First-principles data

| Compound | Case | Theory | Remark | Result |
|---|---|---|---|---|
| anatase TiO2:Dy (2 Dy replacing Ti, 1 O vacancy, 12-formula-unit cell) | lowest arrangement found, stress-free, space group P1, the ideal anatase cell's axes a ≤ b | LDA | the same calculation in r2SCAN+rVV10 missed its lab check; the anatase cell is partly reconstructed | soft-mode frequency along the a axis 558 cm^-1; soft-mode frequency (E ∥ b) 312 cm^-1; frequency of the soft mode polarized along c 319 cm^-1; relative contribution of the soft mode to the lattice dielectric constant along a 0.08; soft-mode fraction of the ionic dielectric constant along b 0.08; fraction of the c-axis ionic permittivity due to the soft mode 0.09 |
| γ-zinc chloride | - | rev-vdW-DF2 | has imaginary modes | energy above this structure for a polymorph in space group Pna21 0.005 eV atom⁻¹; energy above this structure for a polymorph in space group I-42d 0.002 eV atom⁻¹ |
| unfunctionalized TiN(100) | ordered monolayer of the thiol C6H6S (R-SH → RS* + ½ H2, R = phenyl), 3.74 molecules per nm², 1 per cell | rev-vdW-DF2 | this kind of calculation missed its lab check | monolayer thickness d between the uppermost atoms of the uncoated substrate and of the molecules, neglecting H 5.2 Å |
| gaseous Zn(allyl)Cl | name: (allyl)chlorozinc | ωB97M-V without VV10//ωB97X-D3(BJ) | - | permanent electric dipole moment 2.27 D |
| displacement of 2 H2O from aqueous [Sc(H2O)7]³⁺ by one H2PO4⁻ anion to form [Sc(H2PO4)(H2O)5]²⁺ | ligand, in any protonation state: phosphate | ωB97M-V/C-PCM//B3LYP-D4 with no outer waters | the same calculation in ωB97M-V/SMD missed its lab check | base-10 logarithm of the binding constant K at 25 °C 18.2 |
| OH-terminated amorphous Al2O3 (7.2 OH nm⁻²) | reaction O-H* + Ru(EtCp)2 → O-Ru(EtCp)* + EtCpH (Ru(EtCp)2 = bis(ethylcyclopentadienyl)ruthenium) at a full inhibitor layer of acetylacetone (enol) (bound by Hacac + OH* → C5H7O2* + H2O; 3.6 per nm²), less one molecule per cell,, 1.11 nm² cell | HSE06-D3(BJ)//r²SCAN+rVV10 | not checked against measurements; an unconfirmed saddle; one patch of a glass that a learned potential made; the slab has a lower form | ΔETS (vs. separated reactants) 2.40 eV; barrier height measured from the adsorbed state 3.17 eV; TS energy on the inhibited surface relative to that on the uninhibited surface, each at its best site 1.45 eV |
| HCHO(ads) on clean W(110) | coverage 0.88 per nm², intact | rev-vdW-DF2 | - | minimum O-W distance between adsorbate O and surface W 2.08 Å |
| wurtzite-type Al0.67Sc0.33N with yttrium substituted on 8.33% of the cation sites | (0001) film at -1% biaxial strain, one quasi-random Al28Sc16Y4N48 cell, uniform polarization reversal through the layered hexagonal structure | r²SCAN+rVV10 | this method missed its lab check; real films switch at far lower fields | intrinsic switching field from the maximum slope of the energy path, forward 25.7 MV/cm; intrinsic switching field from the maximum slope of the energy path, backward 25.8 MV/cm |
| amorphous SiO2 surface with 4.1 OH groups per nm² | band of the rock of CH3 bonded to Si (mixed with the antisymmetric Si-C stretch of CH3 bonded to Si; the 2nd highest in wavenumber of 3 such; 2 modes per cell) at the reacting site after the step O-H* + SiMe3Cl → O-SiMe3* + HCl, 1.5 nm² cell | PBEsol | not checked against measurements; one small patch, and a learned potential made the glass; the product may have lower forms; rough, from few k-points | IR intensity per cell summed over both in-plane directions 51 km/mol |
| gaseous BH(NH2)2 | name: diaminoborane | ωB97M-V without VV10//ωB97X-D3(BJ) | - | permanent electric dipole moment 1.33 D |
| amorphous InGaZnO4 | Ga atom (neighbours O at 1.82, 1.82, 1.87 and 1.89 Å; nearest metal Ga at 2.93 Å; 2.61 Å from the defect) at interstitial H (charge +1; as a hydroxyl; nearest metals Ga at 2.4 Å, Zn at 2.6 Å, Ga at 2.6 Å, Ga at 3.1 Å and Zn at 3.1 Å) | HSE06 on r²SCAN geometries | such values missed their lab check; a learned potential made the glass | ⁷¹Ga C_Q -24.3 MHz; quadrupolar asymmetry parameter ηQ 0.67 |
| diamond cubic silicon | complex formed by a substitutional germanium atom and a substitutional nitrogen atom (Ge_Si–N_Si), charge 0, spin 1/2, about C3v symmetry, nucleus: Ge with 3 Si at 2.37 Å, part of the defect and with the most spin | r²SCAN on HSE06 geometries | sensitive to the k-mesh; the isotropic part lacks core polarization | isotropic component of the germanium-73 hyperfine tensor -93.8 MHz; ⁷³Ge dipolar hyperfine constant T (A∥ = a_iso + 2T) -24.6 MHz |